Simulation summary

We ran r²SCAN on tetragonal BaFe₂HfO₆ in P4/mmm and found that its net moment is 0.80 μB per atom.
When orthorhombic CrCoF₂Cl₂ in Cmmm is calculated with LDA, the net moment is 0.15 μB per atom.
We ran r²SCAN+rVV10 on triclinic CoZnO₂ in P1 and found that its net moment is 0.00 μB per atom.
We ran LDA on a sheet of TiPS₄ (cell parameters taken from CrPS₄) and found that its net moment is 0.07 μB per atom.
When a sheet of Cr₃S₄ (cell parameters taken from Cr₃Se₄) is calculated with PBEsol, the net moment is 1.43 μB per atom.
We ran PBE on tetragonal NiPd₂Zn in P4/mmm (remark: doubtful) and found that its net moment is 0.08 μB per atom.
We ran LDA on WC-type VC ((0001) plane strained biaxially by +2%) and found that its net moment is 0.00 μB per atom.
When orthorhombic WVO₄ in Cmmm (+1% uniaxial deformation along [010]) is calculated with PBE, the net moment is 0.35 μB per atom.
We ran rSCAN on orthorhombic LiLaVAs₂ in Pmmm and found that its net moment is 0.49 μB per atom.
We ran PBE+U on trigonal LiLuCr₃O₈ in P3m1 and found that its net moment is 0.46 μB per atom.
When Li4Fe3NiO8 in R-3m (-3.6% biaxial strain in the (0001) plane) is calculated with PBE, the net moment is 0.32 μB per atom.
We ran LDA+U on orthorhombic Sr₂Mn₂O₅ in Pbam ((100)-layered antiferromagnetic order) and found that its net moment is 0.00 μB per atom.
When monoclinic In₂SnV₃O₈ in Cc is calculated with r²SCAN, the net moment is 0.00 μB per atom.
When rhombohedral NiBr₂ in R3̄m (at 3 GPa) is calculated with LDA, the net moment is 0.66 μB per atom.
We ran r²SCAN on monoclinic Mg₂CoNb₂O₈ in C2/c and found that its net moment is 0.23 μB per atom.
We ran PBEsol on cubic CoCr₂O₄ in F4̄3m and found that its net moment is 0.85 μB per atom. In the lab, CoCr2O4 (spinel, Fd-3m) shows a saturation moment per atom of 0.0257 μB (4 K).
We ran LDA on α-Fe and found that its net moment is 1.95 μB per atom. Experiment gives it a saturation moment per atom of 2.2 μB (bcc).
We ran PBE+U on orthorhombic Eu₄MgSi₂N₆ in Fddd and found that its net moment is 2.15 μB per atom.
When tetragonal MnCd₃O₄ in P4/mmm is calculated with r²SCAN, the net moment is 0.00 μB per atom.
We ran PBE+U on monoclinic BiCrMn₆O₁₂ in Cm and found that its net moment is 1.35 μB per atom.
We ran PBEsol+U on orthorhombic Ba₄AlFeNb₂O₁₂ in Amm2 (+1.5% uniaxial deformation along [010]) and found that its net moment is 0.25 μB per atom.
We ran WC on monoclinic LiFeBiNbO₆ in Pm (cell parameters taken from LiScBiNbO₆) and found that its net moment is 0.49 μB per atom.
When BaCo3Ru4O12 in Im-3 is calculated with PBE+U, the net moment is 0.05 μB per atom.
We ran PBE on ScBiMn2O6 in R3 and found that its net moment is 0.20 μB per atom.